Computed values

transition state of the gas-phase protolysis SiH(N(CH3)2)3 + HCOOH → Si(N(CH3)2)3(OCHO) + H2, via the spin-singlet route; ωB97X-D3(BJ); forming H–H bond length: 1.13 Å; Mayer bond-order index for the developing H-H bond: 0.32